rev-vdW-DF2 predicts that Sb1 Se4 Te1 in P2/m, monoclinic has a ρ of 5.82 g/cc, an energy above the lowest-energy combination of other phases of 37 meV atom⁻¹ and a DOS at EF of 0.36 per eV per atom. anisotropic Eliashberg theory in PBEsol predicts that Au1 La1 Tl2 in I4/mmm, tetragonal has a critical temperature within the anisotropic Migdal–Eliashberg formalism of 2.4 K. HSEsol gives cubic CaZrF6 in Fm-3m a net magnetic moment μ of 0.00 μB per atom. r2SCAN predicts that Al1 Ca1 Gd1 O4 in I4mm, tetragonal has a largest local moment of 6.85 Bohr magnetons, a μ0M of 0.00 T and a ferromagnetic stabilization energy relative to the lowest competing magnetic order of -1 meV per magnetic atom. r2SCAN gives Cu3 Mg2 O6 Sb1 in R-3c, rhombohedral a ρ of 5.34 g/cc, an energy above the lowest-energy combination of other phases of -23 meV atom⁻¹ and a cohesive energy of the solid of 4.59 eV atom⁻¹. r²SCANh predicts that Si3As4 in P-43m has a static dielectric constant κ of 13.3. derived from AMSET without the carriers' screening of phonons (r²SCAN's bands fitted to HSE06's, with spin-orbit coupling), and from the phonons' Boltzmann equation (r²SCAN+rVV10) gives PbSnS2 in Pmc21 a dimensionless figure of merit at 600 K, optimized over hole concentration, with the phonon thermal conductivity scaled from 300 K of 0.334. r2SCAN gives Hg1 Te3 Zn2 in Cc, monoclinic a bulk modulus K of 46 GPa. rev-vdW-DF2 gives C2 Hf3 Si1 in P6₃/mmc, hexagonal a ρ of 11.23 g/cc, an energy above the lowest-energy combination of other phases of 32 meV atom⁻¹ and a DOS at EF of 0.28 per eV per atom. r²SCAN with independent particles and HSE06's gap predicts that double perovskite La₂MgTiO₆ has an Abbe number Vd of 33.8, a difference in optical absorption threshold between polarizations of 0.15 eV, an ion-clamped dielectric constant within the independent-particle approximation (IPA) of 4.43, a theoretical maximum solar cell efficiency for a film 500 nm thick of 0.0 % and an absorption coefficient at 589 nm of 0.00 per μm. HSE06 predicts that InAl3P4 in P-43m has a formation energy of -0.63 eV atom⁻¹. r²SCAN+rVV10, with independent particles gives MgZrBi in P4/nmm an extinction coefficient κ of the film at a wavelength of 193 nm of 2.29, a real part of the film's complex refractive index at 193 nm of 1.07 and a thickness for OD 3 at 193 nm of 49 nm.